DFT results

When C11b-MoSi$_{2}$ (103)[010] STGB with interstitial F (solute coverage of one atom per 0.99 nm²) is calculated with r2SCAN (remark: not checked against measurements), the segregation energy from an interstitial site in bulk MoSi2 (negative if bound) (most stable site) is -1.62 eV.